Simulation summary

Sr₂PdPt in P4/mmm, no. 123
functional: r2SCAN
absolute value of the nuclear quadrupole coupling constant of palladium: 7.31 MHz
Pd NQR frequency ν_NQR (highest line): 2.19 MHz

RbKGeBr₄ in I4mm, no. 107
functional: r²SCAN+rVV10
absolute value of the nuclear quadrupole coupling constant of potassium: 1.27 MHz
K NQR frequency ν_NQR (highest line): 0.635 MHz
V_zz at the Ge nucleus: 0.83 ×10²¹ V/m²
EFG asymmetry parameter η at the Ge site: 0.00
absolute value of the nuclear quadrupole coupling constant of germanium: 3.93 MHz
Ge NQR frequency ν_NQR (highest line): 0.655 MHz

LaMgAg₂Al₂ in P-3m1, no. 164
functional: r2SCAN
absolute value of the nuclear quadrupole coupling constant of aluminum: 4.68 MHz
Al NQR frequency ν_NQR (highest line): 1.40 MHz

ScMoSi in Pnma, no. 62
functional: r2SCAN
absolute value of the nuclear quadrupole coupling constant of molybdenum: 2.80 MHz
Mo NQR frequency ν_NQR (highest line): 0.810 MHz
V_zz at the Si nucleus: -2.05 ×10²¹ V/m²
EFG asymmetry parameter η at the Si site: 0.14